{"formula": "MgBi2F8", "sg": "C2/m, No. 12", "xc": "GGA-PBEsol", "hole mass (harmonic mean over directions) [m_e]": 1.929, "shear modulus (Hill average) [GPa]": 27.77, "Young's modulus (Hill average) [GPa]": 73.29, "Poisson's ratio (Hill average)": 0.320, "longitudinal speed of sound in a polycrystal [km/s]": 4.077}
{"formula": "lithium hexafluorotitanate", "sg": "P-31m, No. 162", "xc": "WC", "hole mass (harmonic mean over directions) [m_e]": 2.484}
{"formula": "ScGaAu2O6", "sg": "P2/m, No. 10", "xc": "r2SCAN meta-GGA", "hole mass (harmonic mean over directions) [m_e]": 2.639, "highest zone-centre vibration of the computed cell [cm⁻¹]": 794.9, "energy of mixing from ScAuO3 and GaAuO3 in the Cmmm structure [meV/atom]": 14.61}
{"formula": "SrMgTe2", "sg": "R-3m, No. 166", "xc": "MGGAC", "hole mass (harmonic mean over directions) [m_e]": 0.410}
{"formula": "zinc aluminate", "sg": "Cmcm, No. 63", "xc": "r2SCAN meta-GGA", "hole mass (harmonic mean over directions) [m_e]": 1.445}
{"formula": "MgZn3S2Te2", "sg": "R3m, No. 160", "xc": "v2-sregTM", "hole mass (harmonic mean over directions) [m_e]": 0.342}
{"formula": "LaTeF", "sg": "P6_3/mmc, No. 194", "xc": "r2SCAN meta-GGA", "hole mass (harmonic mean over directions) [m_e]": 0.443}
{"formula": "BeAl2Se4", "sg": "I-4", "xc": "r2SCAN+rVV10", "remark": "doubtful", "hole mass (harmonic mean over directions) [m_e]": 0.485}
{"formula": "MgCdSnSeS2", "sg": "Cm, No. 8", "xc": "r2SCAN+D3(BJ)-ATM", "hole mass (harmonic mean over directions) [m_e]": 0.508, "energy of mixing from MgCdSnS3 and MgCdSnSe3 in the P3m1 structure [meV/atom]": 5.511}
{"formula": "Na2Li2ZrO4", "sg": "C2/m, No. 12", "xc": "GGA-PBEsol", "remark": "doubtful", "hole mass (harmonic mean over directions) [m_e]": 1.400}
{"formula": "LiNaNb2O6", "sg": "Pmm2, No. 25", "xc": "DFT-LDA", "remark": "doubtful", "hole mass (harmonic mean over directions) [m_e]": 1.721}
{"formula": "InAsO4", "sg": "I-4", "xc": "mBJ", "remark": "doubtful", "hole mass (harmonic mean over directions) [m_e]": 6.914}
{"formula": "SrGeV2O8", "sg": "C2/m, No. 12", "xc": "r2SCAN meta-GGA", "hole mass (harmonic mean over directions) [m_e]": 1.914}
{"formula": "RbAuSe", "sg": "Cmcm, No. 63", "xc": "r2SCAN meta-GGA", "hole mass (harmonic mean over directions) [m_e]": 0.835}
{"formula": "Ta2WO8", "sg": "Cm, No. 8", "xc": "GGA-PBEsol", "hole mass (harmonic mean over directions) [m_e]": 2.403}
{"formula": "Al2In2SnO8", "sg": "C2/m", "xc": "GGA-PBEsol", "remark": "doubtful", "hole mass (harmonic mean over directions) [m_e]": 3.568}